{"compound": "LiNiO2 (lithium nickel dioxide)", "space_group": "P4/mmm", "system": "at the lattice parameters of LiTiO2", "method": "LAK", "remark": "doubtful", "largest spin moment on one atom [μB]": 1.433}
{"compound": "Ge5SiN8", "space_group": "Pm", "method": "vdW-DF-C09", "volume [Å³ per atom]": 12}
{"compound": "MoRuSe2Te2", "space_group": "P2/m", "method": "PBE", "lattice constant a [Å]": 5.545, "lattice constant b [Å]": 3.651, "lattice constant c [Å]": 6.468, "density [g/cm³]": 7.747, "mean distance to the nearest neighbour [Å]": 2.567, "β of the conventional cell [°]": 92.83}
{"compound": "SrNi3Tl3", "space_group": "Pmmn", "method": "PBE", "net moment [μB per atom]": 0.0}
{"compound": "B2 RuTi", "space_group": "Pm-3m", "method": "PET-OMAD-S (machine-learned potential)", "longitudinal speed of sound in a polycrystal [km/s]": 6.260, "transverse speed of sound in a polycrystal [km/s]": 3.429, "elastic Debye temperature [K]": 471.1}
{"compound": "MnFeCo2Ni4", "space_group": "Pmm2", "system": "+2.25% biaxial strain parallel to (001)", "method": "PBE", "density of states within about 0.2 eV of the Fermi level [states/eV per atom]": 0.874, "spin polarisation near the Fermi level [%]": -24.92, "largest spin moment on one atom [μB]": 3.244}
{"compound": "B4 magnesium monosulfide", "method": "PBE", "theoretical smallest direct gap [eV]": 3.391}
{"compound": "Tl6TeO6", "space_group": "R-3", "system": "uniaxially strained by +2.25% along [1-100]", "method": "HSE06@PBE", "theoretical smallest direct gap [eV]": 2.381}